| Formula | Symmetry | System | Theory | Typical spacing from one zinc atom to the closest other zinc atom [angstrom] | Typical interatomic distance from zinc to the closest scandium atom [angstrom] | Typical interatomic distance from zinc to the closest aluminum atom [angstrom] | Typical spacing from one scandium atom to the closest other scandium atom [angstrom] | Typical interatomic distance from scandium to the closest aluminum atom [angstrom] | Typical spacing from one aluminum atom to the closest other aluminum atom [angstrom] |
|---|---|---|---|---|---|---|---|---|---|
| Al3Sc | Pm-3m | randomly placed Zn atoms on Al sites, 12.0 per 100 lattice sites, or 16% of the Al sites | DFT (PBEsol) | 2.86 | 2.87 | 2.83 | 4.03 | 2.86 | 2.85 |